Computed values

Formula; Space group; System; Theory; Remark; Result
beryllium silicon nitride; I-42d, No. 122; -; DFT-r2SCAN; -; highest zone-centre vibration of the computed cell 992.5 cm⁻¹
Rh2GaB2; I4/mmm, No. 139; -; DFT (LDA); -; volume 10.7 Å³ per atom
antimony; P4/mmm, No. 123; -; DFT-PBEsol; -; "density of states within about 0.4 eV of the Fermi level 0.481 states/eV per atom; highest zone-centre vibration of the computed cell 106.2 cm⁻¹"
Al3InPAsSb2; Cm; -; DFT-r2SCAN; -; "hole mass (harmonic mean over directions) 0.204 m_e; highest zone-centre vibration of the computed cell 388.1 cm⁻¹; energy of mixing from In4PAsSb2 and Al4PAsSb2 in the I-42m structure 2.679 meV/atom"
Ca2GeAl; Cmcm, No. 63; -; HSE12s; -; calculated band gap 0.00 eV
Sn4GeSi3; R3m; -; DFT (LDA); -; volume 26.1 Å³ per atom
BeMg3S4; P-43m, No. 215; -; r²SCAN+D4; -; "mean electronic relative permittivity 4.060; long-wavelength refractive index (mean over directions) 2.015; birefringence (extraordinary less ordinary index) 0.000"
CoBi2O6; P-31m; +2.4% uniaxial strain along [0001]; r²SCAN+rVV10; -; volume 12.6 Å³ per atom
trinickel silicide; Pm-3m, No. 221; uniaxial [110] strain of -1%; r²SCAN-L; -; "density of states within about 0.2 eV of the Fermi level 0.576 states/eV per atom; mean Fermi velocity 1.499 10⁵ m/s; energy relative to the unstrained cell 1.076 meV/atom; uniaxial stress, positive in tension -3.114 GPa"
LiAgB2Se4; I-4, No. 82; -; DFT-HSE06; without LO-TO splitting; top optical phonon 615 cm⁻¹
Zr2CoSi2; C2/m, No. 12; uniaxial [100] strain of -3%; PET-OMat-S (machine-learned potential); -; volume 15.8 Å³ per atom
ScAlSi; Cmcm, No. 63; -; DFT-HSE06; -; bulk modulus 104 GPa